Crystal & Symmetry & Method & Result \\
\hline
chromium phosphorus tetrasulfide (CrPS$_{4}$) & #2 & r²SCAN+rVV10 & rate of change of the band gap with pressure -41.5 meV/GPa; computed derivative of the band gap with respect to ln V 0.63 eV; computed logarithmic volume derivative of the minimum direct bandgap 0.08 eV; log-log slope of magnetic moment versus volume 0.07; K 15.2 GPa \\
C9H11NOS & P-1 & r²SCAN+rVV10 & rate of change of the band gap with pressure -134 meV/GPa; computed derivative of the band gap with respect to ln V 1.43 eV; computed logarithmic volume derivative of the minimum direct bandgap 1.12 eV; K 10.7 GPa \\
ZrSnO$_{4}$ & #88 & DFT-r2SCAN & rate of change of the band gap with pressure 33.0 meV/GPa; computed derivative of the band gap with respect to ln V -6.22 eV; computed logarithmic volume derivative of the minimum direct bandgap -6.43 eV; K 189 GPa \\
ZnGa4As4S & R3m & DFT-r2SCAN & rate of change of the band gap with pressure 88.1 meV/GPa; computed derivative of the band gap with respect to ln V -6.39 eV; computed logarithmic volume derivative of the minimum direct bandgap -6.39 eV; K 72.6 GPa \\
BiMoO$_{4}$F & #14 & DFT-r2SCAN & rate of change of the band gap with pressure -88.0 meV/GPa; computed derivative of the band gap with respect to ln V 5.51 eV; computed logarithmic volume derivative of the minimum direct bandgap 4.37 eV; K 62.7 GPa \\
Ba2YCu2CoO7 & Pmmm & r²SCAN+U & rate of change of the band gap with pressure -17.0 meV/GPa; computed derivative of the band gap with respect to ln V 1.90 eV; computed logarithmic volume derivative of the minimum direct bandgap -1.48 eV; log-log slope of magnetic moment versus volume 0.04; K 111 GPa \\
dolomite-type BaTi(BO3)2 & R-3 & DFT-r2SCAN & rate of change of the band gap with pressure 10.5 meV/GPa; computed derivative of the band gap with respect to ln V -0.91 eV; computed logarithmic volume derivative of the minimum direct bandgap -0.53 eV; K 86.4 GPa \\
MnCrTi(PO$_{4}$)$_{3}$ & #161 & r²SCAN+U & rate of change of the band gap with pressure -3.2 meV/GPa; computed derivative of the band gap with respect to ln V 0.47 eV; computed logarithmic volume derivative of the minimum direct bandgap 0.23 eV; log-log slope of magnetic moment versus volume 0.10; K 146 GPa \\